Calculated properties

Crystal	Symmetry	System	Theory	Remark	Result
SnGeSe₃	P-31m, No. 162	2D sheet, 2-layer-thick film	rev-vdW-DF2	-	cleaving energy 0.32 J/m^2
Na₅SbO₅	C2/m, No. 12	-	r2SCAN	-	cell volume per atom 12.9 A^3/atom
Ca₃IrAl₃Si₂	-	(10-10) surface slab, ≈12-Å-thick layer with the outermost Ca substituted by Ba, indices in the ordered crystal's lattice basis	HSE06	-	calculated E_gap 0.00 eV
La₄YSn₃	I4/mcm, No. 140	(101) slab, 11.1 Å thick film	PBEsol	-	near-Fermi-level density of states (DOS, window half-width ≈ 0.2 eV) 1.141 states/eV per atom
TiMn₂Pt₃	Cmmm, No. 65	(010) slab, 5.9 Å thick film	PBEsol	not the ground state	specific surface energy 2.24 J/m^2
Ba2LaTaO6	C2/m	-	WC	-	formation energy from the elements -3.31 eV per atom
gamma2-Mn₅Al₈	R3m, No. 160	Hf on the Mn site (Hf_Mn) (next to 3 Al and 9 Mn), substituted fraction x = 1/10	HISS	-	near-Fermi-level density of states (DOS, window half-width ≈ 0.4 eV) 0.411 states/eV per atom; spin polarization near EF -16.75 %; total spin magnetic moment of the cell 33.3 Bohr magnetons; largest on-site spin moment 4.213 Bohr magnetons
Na₆H₂Cl₃F	Cm, No. 8	-	PBEsol	-	mean high-frequency relative permittivity 2.656; isotropically averaged refractive index n(λ → ∞) 1.630
CdAl2S3Se	P1	neutral Cd-on-Al antisite (site 1 of 2), 35-atom cell, from the pure elements	PBEsol	-	energy of formation 2.71 eV
KOsOCl4	C2/m	-	rVV10	-	lowest zone-centre optic mode frequency (negative when imaginary) 75.38 cm^-1
Hf4Bi2SbP	P-3m1	Ga substituting for Sb, 1 in 4	PBEsol	doubtful	substitution energy -0.06 eV
Cd₄AsSe₂I	I-42m, No. 121	neutral I vacancy (V_I), 32 atoms per supercell, pure elements as reference	r2SCAN+D3(BJ)-ATM	doubtful: it includes the strain energy of another functional's geometry	energy of formation 3.51 eV
Pu₄O₄I₃Cl	I4mm, No. 107	-	HSE06	doubtful: it includes the strain energy of another functional's geometry	formation energy referenced to the P4/nmm phases of PuOCl and PuOI 38.92 meV/atom
Sn₂PbCd₂S₅	C2/m, No. 12	-	LDA (VWN)	-	calculated E_gap 0.17 eV
Bi₂Ge₃O₉	P6₃/m, No. 176	Re on the Bi site (Re_Bi), substituted fraction x = 1/4	HSE06	-	calculated largest Eg near the Fermi energy 1.998 eV; calculated E_LUMO − E_HOMO 1.998 eV; total spin magnetic moment of the cell 2 Bohr magnetons
Ca₂PbBr₆	-	Cl on the Br site (Cl_Br) (next to 1 Ca and 2 Pb) in a sheet, substituted fraction x = 1/18	HSE06	-	substitution energy -0.30 eV
Mo3B2	P4/mbm	Y substituting for Mo (6-fold site), 1 in 18	r2SCAN+SOC	-	near-Fermi-level density of states (DOS, window half-width ≈ 0.4 eV) 0.465 states/eV per atom
PdGaO₂	R-3m, No. 166	(11-20) slab, 7.3 Å thick film	vdW-DF3-opt2	doubtful: it includes the strain energy of another functional's geometry	specific surface energy 1.44 J/m^2
Gd2Te3	Pnma	(001) surface, 11.6 Å film	PBEsol	-	net magnetic moment μ 2.80 μ_B/atom
wolframite-type iron(II) molybdate	P2/c, No. 13	-	PBEsol	-	bulk modulus K 175 GPa
CoPdSi₄	R-3m, No. 166	(11-20) slab, 3.9 Å thick film	optB88-vdW	doubtful: it includes the strain energy of another functional's geometry	specific surface energy 1.31 J/m^2
AgAuSn₂Sb₂	P-4m2, No. 115	-	AM05	-	cell volume per atom 25.4 A^3/atom
IrTe₅	C2/m, No. 12	(010) slab, 4.1 Å thick film	r2SCAN+SOC	-	calculated E_gap 0.00 eV
Sn₂TeSe₆	C2/m, No. 12	-	PET-OMat-S+D3(BJ) (machine-learned potential)	-	formation energy from the elements -0.27 eV per atom